With r²SCAN, we obtain for strontium zirconium niobium oxide (Sr$_{2}$ZrNb$_{4}$O$_{9}$) (P4/mmm, #123) a volume of 13.3 Å³/atom.
With HSE06 with spin-orbit coupling where it matters, at 300 K, we obtain for SrZn2O3 (Cmc21) a hole density-of-states effective mass (HSE06) of 2.64 m_e.
With HSE06, we obtain for LiTlC$_{4}$N$_{4}$ (P$\bar{4}$3m, #215) a theoretical E$_{gap}$ of 7.69 eV.
Calculations on D019 Rh$_{3}$Mo (P6$_{3}$/mmc, #194) with r2SCAN, from the Fermi surface yield a directionally averaged Drude plasma energy of 4.80 eV.
Calculations on the (30$\bar{1}$) face of barium platinum zinc arsenide (Ba$_{3}$Pt$_{2}$Zn$_{2}$As$_{4}$) (C2/m, #12) with r²SCAN (remark: perhaps lowered by a distortion) yield a surface energy per unit area of 0.54 J/m2.
Calculations on lanthanum scandium oxide (La$_{3}$ScO$_{6}$) (Ia$\bar{3}$, #206) with r²SCAN yield a crystal density of 5.57 g/cm³, a formation energy ΔE$_{cp}$ relative to the most competing phases of 119 meV per atom and an energy of cohesion of 6.93 eV/atom.
With r2SCAN+rVV10, we obtain for intermetallic Ti$_{2}$Sn$_{3}$ (Cmce, #64) an incompressibility of 99 GPa.
Calculations on intermetallic Nb$_{2}$Zn$_{3}$Al (R$\bar{3}$m, #166) with phonons alone in r2SCAN, at 300 K yield an electron mean free path at 300 K of 5.8 nm and a phonon-limited electrical resistivity at 300 K of 32.45 uOhm cm.